Relaxed structures from a DFT study of Rh on Al's site in GaAlSb2 (P-4m2)

They can include metastable forms and reference structures, such as a clean host or a free molecule. Learned potentials proposed many of the starting structures, and made any amorphous part.

A periodic cell (Al23Ga24RhSb48), relaxed in r2SCAN+rVV10:
96
Lattice="8.6766 0 -12.2576 4.3383 13.0149 -6.1288 8.6766 4.3383 12.2576" pbc="T T T"
Al 10.832 6.489 -15.27
Al 10.867 10.854 -15.311
Sb 15.25 13.225 -13.943
Sb 10.839 8.683 -13.768
Sb 10.829 13.026 -13.776
Ga 13.076 13.076 -12.363
Ga 13.027 8.679 -12.276
Ga 8.693 0.077 -12.163
Sb 13.044 10.884 -10.8
Sb 8.64 6.511 -10.748
Sb 13.01 6.5 -10.748
Sb 8.661 10.853 -10.711
Sb 17.381 15.187 -10.737
Sb 8.554 2.235 -10.559
Rh 10.846 2.17 -9.452
Al 10.824 6.434 -9.241
Al 10.872 10.831 -9.229
Al 15.194 10.848 -9.23
Al 15.192 15.175 -9.221
Al 6.502 10.872 -9.142
Sb 10.797 4.127 -7.816
Sb 10.851 8.626 -7.689
Sb 15.188 8.683 -7.674
Sb 10.87 13.003 -7.662
Sb 15.21 13.005 -7.676
Sb 6.456 4.344 -7.634
Sb 6.496 8.676 -7.642
Sb 6.511 13.047 -7.591
Ga 8.68 4.303 -6.196
Ga 12.967 4.261 -6.236
Ga 13.015 8.662 -6.158
Ga 4.33 0.004 -6.109
Ga 4.335 8.681 -6.108
Ga 8.686 8.659 -6.15
Ga 8.712 13.028 -6.104
Ga 13.049 13.005 -6.149
Ga 17.362 13.007 -6.121
Sb 12.993 6.455 -4.688
Sb 4.323 2.179 -4.593
Sb 8.677 2.166 -4.627
Sb 4.316 6.518 -4.569
Sb 8.682 6.475 -4.643
Sb 8.707 10.831 -4.63
Sb 13.025 10.832 -4.625
Sb 17.36 10.838 -4.591
Sb 4.352 10.864 -4.596
Sb 13.123 15.183 -4.644
Sb 17.395 15.183 -4.611
Al 6.511 2.168 -3.072
Al 6.513 6.505 -3.067
Al 10.854 6.491 -3.108
Al 15.151 6.483 -3.104
Al 15.184 10.841 -3.064
Al 6.54 10.909 -3.095
Al 10.864 10.85 -3.076
Al 11.02 15.17 -3.059
Al 15.245 15.19 -3.062
Al 2.158 2.174 -3.04
Sb 10.855 4.331 -1.557
Sb 10.842 8.665 -1.564
Sb 2.15 4.313 -1.46
Sb 6.491 4.325 -1.499
Sb 15.207 4.368 -1.49
Sb 6.522 8.716 -1.546
Sb 15.152 8.65 -1.547
Sb 10.896 13.011 -1.519
Sb 15.185 13.018 -1.527
Ga 8.685 13.055 -0.059
Ga 8.694 4.345 -0.02
Ga 13.009 4.333 -0.011
Ga 8.686 8.676 -0.021
Ga 12.989 8.672 -0.02
Ga 17.299 8.654 0.025
Ga 13.038 13.012 0.026
Ga 17.343 13.031 0.007
Ga 4.321 4.268 0.077
Sb 8.641 6.51 1.51
Sb 12.911 6.505 1.495
Sb 13.007 10.832 1.522
Sb 8.675 10.865 1.47
Sb 13.026 15.187 1.546
Sb 4.457 2.105 1.682
Al 10.831 10.86 3.047
Al 6.488 6.5 3.063
Al 10.786 6.51 3.071
Al 15.006 6.52 3.088
Al 15.164 10.844 3.073
Al 10.863 15.204 3.094
Sb 6.529 4.323 4.596
Sb 10.841 4.34 4.612
Sb 10.827 8.69 4.599
Sb 10.85 13.017 4.61
Ga 8.679 4.338 6.149
Ga 8.669 8.68 6.129
Ga 12.98 8.698 6.155
Sb 8.673 6.512 7.657

A periodic cell (Al23Ga24RhSb48, charge -2, atomic moments summing to 1.3 μB), relaxed in r2SCAN+rVV10:
96
Lattice="8.6766 0 -12.2576 4.3383 13.0149 -6.1288 8.6766 4.3383 12.2576" pbc="T T T"
Al 10.847 6.481 -15.27
Al 10.877 10.853 -15.306
Sb 15.186 13.185 -13.923
Sb 10.845 8.678 -13.761
Sb 10.852 13.027 -13.769
Ga 13.093 13.014 -12.32
Ga 8.65 0.064 -12.204
Ga 8.643 4.275 -12.2
Ga 8.675 8.67 -12.229
Ga 13.022 8.665 -12.236
Ga 8.687 13.014 -12.245
Sb 17.352 15.175 -10.771
Sb 8.677 6.491 -10.723
Sb 12.994 6.491 -10.726
Sb 8.667 10.848 -10.71
Sb 13.021 10.853 -10.747
Sb 8.622 2.168 -10.617
Rh 10.845 2.166 -9.381
Al 10.837 6.447 -9.155
Al 6.511 6.499 -9.177
Al 10.863 10.837 -9.194
Al 15.189 10.832 -9.201
Al 15.185 15.176 -9.228
Al 6.505 10.872 -9.144
Sb 10.839 4.162 -7.793
Sb 10.84 8.663 -7.657
Sb 10.856 13.011 -7.662
Sb 15.201 13.01 -7.665
Sb 6.506 4.327 -7.638
Sb 6.509 8.675 -7.634
Sb 15.183 8.672 -7.643
Sb 6.514 13.034 -7.584
Ga 8.748 4.335 -6.189
Ga 12.933 4.329 -6.191
Ga 4.345 4.336 -6.11
Ga 4.339 8.683 -6.102
Ga 8.686 8.686 -6.107
Ga 13.005 8.673 -6.125
Ga 13.03 13.019 -6.148
Ga 17.36 13.008 -6.12
Ga 8.716 13.085 -6.075
Sb 4.339 2.166 -4.58
Sb 8.678 2.165 -4.641
Sb 4.329 6.505 -4.58
Sb 8.677 6.496 -4.62
Sb 13.013 6.492 -4.623
Sb 17.361 10.842 -4.582
Sb 4.359 10.863 -4.598
Sb 8.673 10.867 -4.606
Sb 13.012 10.855 -4.614
Sb 13.094 15.184 -4.619
Sb 17.395 15.185 -4.603
Al 6.537 2.168 -3.07
Al 6.523 6.513 -3.062
Al 10.847 6.519 -3.08
Al 15.163 6.507 -3.061
Al 15.172 10.85 -3.061
Al 10.84 10.867 -3.065
Al 10.938 15.183 -3.076
Al 15.233 15.185 -3.058
Al 2.175 2.17 -3.02
Al 6.518 10.902 -3.03
Sb 10.853 4.335 -1.552
Sb 2.167 4.32 -1.452
Sb 6.512 4.34 -1.528
Sb 15.182 4.332 -1.528
Sb 6.502 8.69 -1.527
Sb 10.83 8.687 -1.531
Sb 15.177 8.681 -1.525
Sb 10.847 13.027 -1.507
Sb 15.187 13.017 -1.509
Ga 8.6 13.008 -0.062
Ga 8.691 4.335 -0.019
Ga 13.01 4.338 -0.013
Ga 8.664 8.673 0.005
Ga 12.999 8.674 -0.01
Ga 13.01 13.011 0.017
Ga 4.37 4.277 0.059
Sb 8.64 6.497 1.522
Sb 12.938 6.505 1.515
Sb 13.016 10.835 1.536
Sb 8.681 10.852 1.513
Sb 13.019 15.186 1.548
Sb 4.392 2.17 1.645
Al 6.48 6.491 3.077
Al 10.795 6.504 3.072
Al 15.095 6.508 3.053
Al 10.838 10.84 3.071
Al 10.819 15.184 3.055
Sb 6.502 4.323 4.621
Sb 10.845 4.337 4.621
Sb 10.845 8.674 4.623
Sb 10.852 13.015 4.612
Ga 8.667 4.342 6.146
Ga 8.673 8.671 6.148
Sb 8.682 6.508 7.684

A periodic cell (Al23Ga24RhSb48, charge -1, atomic moments summing to 0.6 μB), relaxed in r2SCAN+rVV10:
96
Lattice="8.6766 0 -12.2576 4.3383 13.0149 -6.1288 8.6766 4.3383 12.2576" pbc="T T T"
Al 10.84 6.475 -15.256
Al 10.869 10.844 -15.307
Sb 15.183 13.164 -13.988
Sb 10.841 8.675 -13.759
Sb 10.828 13.012 -13.766
Ga 13.084 13.041 -12.354
Ga 13.024 8.67 -12.251
Ga 8.66 0.056 -12.173
Ga 8.65 4.275 -12.173
Ga 8.671 8.674 -12.23
Ga 8.673 13.009 -12.227
Sb 13.026 10.875 -10.773
Sb 17.351 15.174 -10.776
Sb 8.663 6.499 -10.721
Sb 13 6.506 -10.727
Sb 8.664 10.842 -10.699
Sb 8.559 2.167 -10.547
Rh 10.843 2.166 -9.436
Al 6.499 6.496 -9.174
Al 10.837 6.497 -9.183
Al 15.188 10.844 -9.22
Al 10.867 10.863 -9.199
Al 15.186 15.173 -9.227
Al 6.504 10.871 -9.13
Sb 10.848 4.19 -7.864
Sb 10.853 8.684 -7.66
Sb 15.191 8.681 -7.659
Sb 15.204 13.006 -7.668
Sb 6.489 4.328 -7.632
Sb 6.501 8.668 -7.632
Sb 6.509 13.04 -7.571
Sb 10.84 13.026 -7.633
Ga 8.749 4.309 -6.223
Ga 12.948 4.301 -6.223
Ga 4.325 4.343 -6.106
Ga 4.329 8.666 -6.108
Ga 8.688 8.669 -6.127
Ga 13.02 8.675 -6.134
Ga 13.037 13.009 -6.145
Ga 17.361 13.004 -6.118
Ga 8.692 13.066 -6.04
Sb 13.006 6.471 -4.657
Sb 4.327 2.167 -4.582
Sb 8.685 2.163 -4.647
Sb 4.318 6.498 -4.57
Sb 8.684 6.47 -4.645
Sb 4.349 10.84 -4.601
Sb 8.685 10.835 -4.606
Sb 13.03 10.841 -4.607
Sb 17.363 10.836 -4.577
Sb 13.123 15.18 -4.633
Sb 17.392 15.178 -4.604
Al 6.528 2.166 -3.076
Al 6.52 6.484 -3.068
Al 10.849 6.504 -3.096
Al 15.159 6.498 -3.075
Al 6.519 10.855 -3.062
Al 10.856 10.855 -3.069
Al 2.167 2.171 -3.017
Al 15.186 10.838 -3.043
Al 11.019 15.184 -3.043
Al 15.243 15.185 -3.049
Sb 10.845 4.33 -1.557
Sb 6.495 4.32 -1.513
Sb 15.189 4.345 -1.509
Sb 6.508 8.67 -1.538
Sb 10.834 8.671 -1.547
Sb 15.179 8.656 -1.51
Sb 10.874 13.015 -1.512
Sb 15.188 13.014 -1.507
Sb 2.166 4.307 -1.434
Ga 8.616 13.037 -0.103
Ga 8.684 4.339 -0.02
Ga 12.999 4.327 -0.013
Ga 8.67 8.675 -0.01
Ga 12.991 8.671 -0.01
Ga 13.023 13.011 0.03
Ga 4.352 4.276 0.093
Sb 8.637 6.503 1.513
Sb 12.908 6.497 1.502
Sb 13.012 10.83 1.535
Sb 8.664 10.868 1.473
Sb 13.022 15.184 1.557
Sb 4.453 2.171 1.715
Al 10.821 10.85 3.047
Al 6.485 6.5 3.072
Al 10.78 6.506 3.075
Al 15.014 6.503 3.089
Al 10.826 15.191 3.065
Sb 6.526 4.335 4.618
Sb 10.845 4.339 4.623
Sb 10.834 8.682 4.607
Sb 10.845 13.011 4.602
Ga 8.673 8.676 6.144
Ga 8.678 4.34 6.158
Sb 8.681 6.508 7.678

A periodic cell (Al23Ga24RhSb48, charge +1, atomic moments summing to 0.6 μB), relaxed in r2SCAN+rVV10:
96
Lattice="8.6766 0 -12.2576 4.3383 13.0149 -6.1288 8.6766 4.3383 12.2576" pbc="T T T"
Sb 15.16 13.152 -13.852
Sb 10.842 8.677 -13.791
Sb 10.838 13.012 -13.779
Ga 13.011 8.672 -12.269
Ga 13.013 13.042 -12.272
Ga 8.708 4.338 -12.243
Sb 13.024 10.851 -10.761
Sb 8.806 2.17 -10.651
Sb 8.664 6.513 -10.743
Sb 13.017 6.492 -10.746
Sb 8.671 10.843 -10.741
Sb 17.36 15.194 -10.721
Al 6.551 2.173 -9.166
Rh 10.902 2.214 -9.205
Al 10.838 6.46 -9.216
Al 10.85 10.821 -9.221
Al 15.179 10.849 -9.205
Sb 10.771 4.244 -7.661
Sb 10.846 8.644 -7.661
Sb 6.504 8.678 -7.658
Sb 15.182 8.671 -7.672
Sb 6.511 13.009 -7.672
Sb 10.87 12.995 -7.675
Sb 15.187 13.012 -7.66
Sb 6.495 4.348 -7.648
Ga 8.694 12.978 -6.181
Ga 8.638 4.349 -6.099
Ga 12.99 4.314 -6.148
Ga 8.675 8.669 -6.14
Ga 13.019 8.672 -6.143
Ga 4.383 13.024 -6.107
Ga 13.025 13.004 -6.133
Ga 17.352 13.015 -6.134
Sb 4.326 2.172 -4.621
Sb 8.667 2.175 -4.598
Sb 4.33 6.508 -4.614
Sb 8.667 6.523 -4.589
Sb 13.002 6.495 -4.627
Sb 4.329 10.844 -4.612
Sb 8.686 10.844 -4.621
Sb 13.024 10.83 -4.607
Sb 17.347 10.841 -4.617
Sb 12.978 15.179 -4.622
Sb 17.335 15.179 -4.61
Al 6.492 2.166 -3.072
Al 10.843 2.168 -3.066
Al 6.487 6.529 -3.063
Al 10.846 6.501 -3.067
Al 15.179 6.494 -3.076
Al 10.852 10.835 -3.072
Al 15.195 10.831 -3.058
Al 6.51 10.893 -3.097
Al 19.514 10.853 -3.077
Al 15.156 15.184 -3.074
Al 19.51 15.188 -3.071
Sb 2.167 4.336 -1.541
Sb 6.511 4.342 -1.529
Sb 10.855 4.335 -1.526
Sb 15.203 4.354 -1.5
Sb 15.195 8.65 -1.511
Sb 6.509 8.72 -1.528
Sb 10.859 8.668 -1.529
Sb 10.841 13.008 -1.537
Sb 15.178 13.011 -1.535
Ga 4.326 4.329 -0.017
Ga 8.681 4.34 -0.01
Ga 13.023 4.336 0.004
Ga 8.685 8.682 -0.014
Ga 13.022 8.674 0.003
Ga 13.015 13.012 -0.007
Ga 17.35 13.024 -0.017
Ga 8.671 13.06 -0.025
Sb 4.244 2.119 1.494
Sb 8.693 6.51 1.509
Sb 13.056 6.505 1.523
Sb 13.007 10.847 1.516
Sb 8.653 10.864 1.486
Sb 13.004 15.184 1.505
Al 6.515 6.502 3.048
Al 10.828 10.864 3.04
Al 15.174 15.176 3.048
Al 6.455 2.157 3.052
Al 10.866 6.51 3.057
Al 15.174 10.848 3.059
Al 10.864 15.195 3.08
Sb 6.48 4.329 4.584
Sb 10.834 4.338 4.594
Sb 10.827 8.687 4.582
Sb 10.841 13.016 4.601
Ga 8.658 4.336 6.112
Ga 13.001 4.337 6.126
Ga 8.666 8.676 6.116
Ga 12.989 8.683 6.116
Ga 13.014 13.012 6.118
Sb 8.664 6.503 7.634
Al 10.834 6.505 9.178

A periodic cell (Al23Ga24RhSb48, charge -1, atomic moments summing to 0.6 μB), relaxed in r2SCAN+rVV10 with forces of up to 0.10 eV/Å left:
96
Lattice="8.6766 0 -12.2576 4.3383 13.0149 -6.1288 8.6766 4.3383 12.2576" pbc="T T T"
Al 10.868 10.857 -15.324
Sb 10.855 8.684 -13.781
Sb 10.891 13.049 -13.812
Ga 13.122 13.087 -12.354
Ga 8.689 8.688 -12.256
Ga 8.681 0.111 -12.221
Ga 13.012 8.671 -12.238
Sb 8.724 2.333 -10.767
Sb 13.049 10.893 -10.785
Sb 8.665 6.519 -10.75
Sb 12.98 6.491 -10.713
Sb 8.69 10.868 -10.743
Sb 17.368 15.188 -10.736
Rh 10.724 2.032 -9.217
Al 10.811 6.441 -9.174
Al 6.511 6.505 -9.192
Al 15.179 10.839 -9.185
Al 6.521 10.86 -9.188
Al 10.874 10.855 -9.223
Al 15.194 15.177 -9.203
Sb 10.789 4.161 -7.787
Sb 6.506 4.339 -7.654
Sb 6.517 8.683 -7.652
Sb 10.843 8.658 -7.686
Sb 10.841 13.018 -7.667
Sb 15.166 8.667 -7.647
Sb 6.507 13.023 -7.636
Sb 15.187 13.016 -7.646
Ga 4.374 0.018 -6.151
Ga 8.7 4.348 -6.163
Ga 12.911 4.304 -6.204
Ga 4.352 4.344 -6.117
Ga 4.36 8.724 -6.107
Ga 8.688 8.668 -6.13
Ga 12.988 8.661 -6.136
Ga 8.677 13.031 -6.109
Ga 13.002 13.027 -6.148
Ga 17.358 13.016 -6.121
Sb 4.342 2.178 -4.602
Sb 8.69 2.19 -4.62
Sb 4.345 6.533 -4.601
Sb 8.665 6.497 -4.6
Sb 12.982 6.478 -4.635
Sb 8.681 10.834 -4.615
Sb 17.353 10.848 -4.6
Sb 4.367 10.915 -4.593
Sb 12.986 10.859 -4.636
Sb 12.986 15.181 -4.592
Sb 17.354 15.191 -4.594
Al 2.166 2.164 -3.061
Al 6.516 2.171 -3.073
Al 2.178 6.504 -3.059
Al 10.836 6.499 -3.064
Al 15.147 6.493 -3.089
Al 10.837 10.845 -3.064
Al 15.15 10.87 -3.106
Al 10.798 15.155 -3.051
Al 15.174 15.183 -3.063
Al 6.495 6.487 -3.032
Al 6.539 10.876 -3.04
Sb 15.1 8.7 -1.599
Sb 2.144 4.338 -1.518
Sb 6.441 4.304 -1.475
Sb 10.826 4.329 -1.518
Sb 15.188 4.349 -1.511
Sb 6.494 8.675 -1.513
Sb 10.817 8.675 -1.521
Sb 10.874 12.999 -1.494
Sb 15.195 13.017 -1.522
Sb 6.727 13.069 -1.547
Ga 17.257 8.737 -0.092
Ga 8.647 4.322 0
Ga 13.005 4.336 -0.007
Ga 8.658 8.663 0.013
Ga 12.984 8.673 -0.009
Ga 13.038 13.009 0.009
Ga 4.249 4.25 0.102
Ga 8.75 12.954 0.084
Sb 8.661 6.497 1.532
Sb 13.006 6.511 1.518
Sb 13.019 10.842 1.53
Sb 13.023 15.186 1.533
Sb 8.707 10.796 1.592
Sb 4.186 2.067 1.679
Al 15.216 6.539 3.014
Al 6.486 6.485 3.071
Al 10.84 6.502 3.063
Al 10.877 10.83 3.107
Al 10.847 15.193 3.074
Sb 6.478 4.32 4.613
Sb 10.849 4.338 4.612
Sb 10.855 8.661 4.631
Sb 10.86 13.026 4.626
Ga 8.664 4.332 6.123
Ga 8.668 8.671 6.13
Sb 8.665 6.506 7.657

A periodic cell (Al11Ga12RhSb24, charge +2), relaxed in HSE06:
48
Lattice="-4.3383 -8.6766 -6.1288 4.3383 -8.6766 6.1288 -8.6766 4.3383 6.1288" pbc="T T T"
Al -6.462 -6.49 -3.011
Rh -2.148 -6.508 -2.947
Sb -2.192 -8.693 -1.599
Sb -2.2 -4.342 -1.584
Sb -2.143 -13.029 -1.484
Sb -6.515 -8.68 -1.543
Sb -6.549 -4.301 -1.496
Ga -4.335 -13.013 -0.003
Ga -4.365 -8.664 -0.015
Ga -12.962 -4.357 0.005
Ga -8.746 -4.36 0.01
Ga -4.373 -4.354 -0.009
Sb -4.314 -10.844 1.505
Sb -0.013 -10.827 1.533
Sb -8.674 -6.527 1.509
Sb -4.332 -6.511 1.516
Sb -0.014 -6.523 1.534
Sb -4.383 -2.174 1.523
Sb -0.049 -2.186 1.507
Sb 0.182 -15.179 1.64
Sb -8.844 -2.16 1.597
Al -6.497 -10.825 3.033
Al -10.859 -6.573 2.988
Al -6.509 -6.495 3.045
Al -2.179 -10.821 3.079
Al -2.181 -6.508 3.077
Al -6.565 -2.186 3.092
Al -2.207 -2.18 3.066
Sb -6.508 -12.997 4.566
Sb -6.495 -8.67 4.578
Sb -2.18 -8.675 4.633
Sb -6.496 -4.353 4.603
Sb -2.161 -4.342 4.596
Sb -6.505 0.001 4.587
Sb 2.179 -8.659 4.658
Ga -0.008 -8.677 6.146
Ga -8.613 -8.645 6.138
Ga -4.373 -8.642 6.133
Ga -8.68 -4.318 6.084
Ga -4.32 -4.327 6.12
Ga -8.675 -0.043 6.086
Ga -4.342 -0.023 6.113
Sb -4.298 -6.494 7.658
Sb 0.061 -6.5 7.654
Sb -4.338 -2.171 7.651
Al -6.484 -6.446 9.139
Al -2.12 -6.513 9.186
Al -6.501 -2.169 9.176

A periodic cell (Al11Ga12RhSb24, charge +1, net moment 1 μB), relaxed in HSE06:
48
Lattice="-4.3383 -8.6766 -6.1288 4.3383 -8.6766 6.1288 -8.6766 4.3383 6.1288" pbc="T T T"
Ga -4.319 -8.655 -6.102
Al -6.57 -6.489 -3.032
Sb -2.171 -8.613 -1.629
Sb -2.19 -4.421 -1.62
Sb -2.154 -13.011 -1.506
Sb -6.516 -8.679 -1.549
Sb -6.552 -4.306 -1.506
Ga -4.34 -8.653 -0.043
Ga -4.35 -4.365 -0.039
Ga -8.713 -4.328 0.054
Sb -4.329 -10.831 1.495
Sb -0.033 -10.828 1.513
Sb -8.65 -6.526 1.526
Sb -4.339 -6.512 1.513
Sb -0.015 -6.52 1.528
Sb -4.301 -2.184 1.493
Sb -0.013 -2.184 1.482
Sb 0.026 -15.173 1.672
Sb -8.694 -2.169 1.667
Al -10.844 -6.527 2.996
Rh -10.84 -2.17 3.042
Al -6.492 -10.827 3.059
Al -2.19 -10.823 3.071
Al -6.494 -6.513 3.079
Al -2.183 -6.512 3.07
Al -6.438 -2.189 3.078
Al -2.155 -2.177 3.053
Sb -6.502 -12.986 4.616
Sb -6.499 -8.685 4.624
Sb -2.19 -8.677 4.629
Sb 2.169 -8.674 4.637
Sb -6.481 -4.348 4.609
Sb -2.167 -4.34 4.59
Sb -6.49 -0.008 4.593
Ga -0.013 -8.672 6.137
Ga -8.687 -4.314 6.073
Ga -4.318 -4.334 6.138
Ga -0.005 -4.33 6.12
Ga -8.688 -0.045 6.067
Ga -4.33 -0.02 6.128
Ga -8.654 -8.676 6.158
Ga -4.357 -8.682 6.182
Sb -0.023 -6.495 7.649
Sb -4.323 -6.501 7.675
Sb -4.334 -2.171 7.666
Al -6.52 -6.487 9.145
Al -2.165 -6.497 9.223
Al -6.512 -2.169 9.18

A periodic cell (Al11Ga12RhSb24), relaxed in HSE06:
48
Lattice="-4.3383 -8.6766 -6.1288 4.3383 -8.6766 6.1288 -8.6766 4.3383 6.1288" pbc="T T T"
Ga -4.346 -8.62 -6.065
Al -6.701 -6.488 -3.023
Sb -2.164 -8.488 -1.713
Sb -2.188 -4.544 -1.708
Sb -2.159 -12.991 -1.512
Sb -6.518 -8.68 -1.544
Sb -6.563 -4.308 -1.503
Ga -4.297 -8.634 -0.081
Ga -4.311 -4.389 -0.089
Ga -8.658 -8.694 0.024
Ga -0.007 -13.049 0.07
Ga -8.685 -4.289 0.117
Sb -4.213 -2.202 1.449
Sb -4.34 -10.812 1.485
Sb -0.055 -10.815 1.49
Sb -4.347 -6.51 1.512
Sb -0.011 -6.519 1.52
Sb 0.026 -2.194 1.455
Sb -8.627 -6.523 1.551
Sb -0.135 -15.175 1.732
Sb -8.54 -2.168 1.758
Rh -10.847 -2.17 2.804
Al 2.118 -10.873 3.029
Al -10.83 -6.479 3.012
Al -2.103 -2.17 3.039
Al -6.484 -10.83 3.088
Al -2.201 -10.827 3.066
Al -6.476 -6.528 3.118
Al -2.182 -6.515 3.061
Al 2.156 -6.505 3.062
Al -6.287 -2.19 3.079
Sb -2.204 -8.677 4.626
Sb 2.165 -8.69 4.622
Sb -6.464 -4.341 4.622
Sb -2.175 -4.336 4.58
Sb -6.474 -0.018 4.606
Sb -6.496 -12.976 4.671
Sb -6.5 -8.698 4.675
Ga -8.718 -4.298 6.039
Ga -8.721 -0.06 6.029
Ga -0.018 -8.671 6.125
Ga -0.016 -4.322 6.117
Ga -4.339 -8.723 6.239
Ga -4.313 -4.343 6.161
Sb -0.114 -6.491 7.642
Sb -4.352 -6.508 7.699
Sb -4.328 -2.173 7.688
Al -2.212 -6.484 9.264

A periodic cell (Al11Ga12RhSb24, charge -1, net moment 1 μB), relaxed in HSE06:
48
Lattice="-4.3383 -8.6766 -6.1288 4.3383 -8.6766 6.1288 -8.6766 4.3383 6.1288" pbc="T T T"
Al -6.619 -6.497 -3.068
Sb -2.167 -8.448 -1.589
Sb -2.173 -4.564 -1.635
Sb -2.183 -12.955 -1.547
Sb -6.505 -8.658 -1.522
Sb -6.532 -4.333 -1.515
Ga -0.04 -4.361 -0.053
Ga -0.018 -17.288 0.044
Ga -0.042 -13.051 0.03
Ga -8.669 -8.658 0.021
Ga -4.297 -8.664 -0.019
Ga -0.043 -8.663 -0.025
Ga -4.303 -4.375 -0.049
Ga -8.661 -4.265 0.083
Sb -4.348 -10.841 1.528
Sb -0.023 -10.849 1.504
Sb -4.358 -6.506 1.539
Sb 0.011 -6.504 1.528
Sb -4.247 -2.184 1.485
Sb 0.021 -2.156 1.487
Sb -0.084 -15.15 1.641
Sb -8.654 -6.486 1.556
Sb -8.609 -2.126 1.675
Rh -10.862 -2.178 2.882
Al -6.382 -2.168 3.05
Al 2.137 -10.938 3.054
Al -6.5 -10.836 3.1
Al -2.174 -10.847 3.068
Al -6.497 -6.51 3.122
Al -2.168 -6.493 3.053
Al 2.159 -6.496 3.078
Al -10.844 -6.394 3.06
Al -2.12 -2.149 3.061
Sb -2.174 -8.664 4.585
Sb 2.174 -8.713 4.595
Sb -6.5 -4.316 4.621
Sb -2.183 -4.325 4.595
Sb -6.492 -0.004 4.606
Sb -6.498 -12.992 4.66
Sb -6.51 -8.685 4.659
Ga -0.004 -8.676 6.115
Ga -0.013 -4.326 6.123
Ga -4.31 -8.716 6.179
Ga -4.342 -4.33 6.156
Sb -0.085 -6.503 7.645
Sb -4.356 -6.513 7.673
Sb -4.335 -2.153 7.682
Al -2.209 -6.486 9.238

A periodic cell (Al11Ga12RhSb24, charge -2, net moment 2 μB), relaxed in HSE06:
48
Lattice="-4.3383 -8.6766 -6.1288 4.3383 -8.6766 6.1288 -8.6766 4.3383 6.1288" pbc="T T T"
Al -6.586 -6.506 -3.088
Al -2.16 -10.786 -3.031
Sb -2.162 -8.519 -1.65
Sb -2.162 -4.498 -1.649
Sb -2.178 -13 -1.542
Sb -6.496 -8.661 -1.521
Sb -6.503 -4.351 -1.527
Ga -4.264 -4.337 -0.058
Ga -0.035 -17.298 0.042
Ga -0.04 -13.08 0.049
Ga -8.67 -8.662 0.011
Ga -4.262 -8.679 -0.043
Ga -0.073 -8.693 -0.047
Ga -0.073 -4.322 -0.042
Ga -8.635 -4.279 0.066
Sb -0.012 -10.859 1.51
Sb -4.35 -10.844 1.528
Sb -4.343 -6.502 1.507
Sb 0.005 -6.509 1.492
Sb -4.263 -2.173 1.51
Sb 0.041 -2.155 1.511
Sb -0.052 -15.194 1.622
Sb -8.659 -6.501 1.553
Sb -8.617 -2.166 1.647
Rh -10.848 -2.168 2.891
Al -2.161 -6.504 3.037
Al -2.169 -10.861 3.064
Al 2.125 -10.904 3.101
Al -6.504 -10.848 3.102
Al -6.484 -6.52 3.096
Al 2.147 -6.505 3.06
Al -6.41 -2.16 3.053
Al -2.115 -2.143 3.06
Sb -2.176 -8.669 4.582
Sb 2.159 -8.688 4.583
Sb -6.507 -4.328 4.607
Sb -2.18 -4.333 4.587
Sb -6.511 -0.003 4.616
Sb -6.501 -13.004 4.662
Sb -6.512 -8.687 4.654
Ga -0.007 -8.676 6.12
Ga -4.346 -4.35 6.147
Ga -0.011 -4.337 6.126
Ga -4.312 -8.735 6.189
Sb -4.376 -6.52 7.68
Sb -0.085 -6.508 7.654
Sb -4.335 -2.165 7.669
Al -2.22 -6.491 9.237

A periodic cell (Al11Ga12RhSb24, charge -4), relaxed in HSE06:
48
Lattice="-4.3383 -8.6766 -6.1288 4.3383 -8.6766 6.1288 -8.6766 4.3383 6.1288" pbc="T T T"
Al -6.438 -6.52 -3.164
Al -2.193 -10.782 -2.983
Sb -2.225 -13.023 -1.568
Sb -2.17 -8.542 -1.626
Sb -2.152 -4.473 -1.64
Sb -6.449 -4.388 -1.558
Sb -6.486 -8.634 -1.507
Ga -0.077 -17.269 0.011
Ga -0.072 -13.144 0.013
Ga -4.243 -8.72 -0.018
Ga -0.107 -8.744 -0.026
Ga -8.691 -8.627 -0.007
Ga -8.603 -4.25 0.024
Ga -4.23 -4.293 -0.046
Ga -0.11 -4.239 -0.011
Sb 0.005 -6.492 1.43
Sb 0 -10.927 1.502
Sb -4.346 -6.496 1.489
Sb -4.336 -2.131 1.549
Sb 0.152 -15.213 1.594
Sb -4.369 -10.886 1.561
Sb -8.704 -6.471 1.55
Sb -8.799 -2.166 1.619
Sb 0.016 -2.094 1.554
Al -2.146 -6.492 2.999
Al 2.116 -6.503 3.025
Rh -10.841 -2.175 3.047
Al -6.557 -2.13 3.011
Al -6.528 -10.874 3.112
Al -2.149 -10.895 3.051
Al 2.107 -10.912 3.123
Al -6.503 -6.512 3.064
Al -2.159 -2.11 3.074
Sb -2.165 -8.664 4.526
Sb 2.121 -8.677 4.536
Sb -6.517 -13.04 4.649
Sb -6.526 -8.677 4.619
Sb -6.557 -4.313 4.58
Sb -2.203 -4.33 4.577
Sb -6.556 0.011 4.613
Ga -4.302 -8.766 6.148
Ga -0.021 -8.668 6.105
Ga -4.39 -4.358 6.124
Ga -0.035 -4.358 6.131
Sb -4.346 -2.16 7.645
Sb -4.403 -6.536 7.654
Sb -0.044 -6.521 7.666
Al -2.226 -6.497 9.199
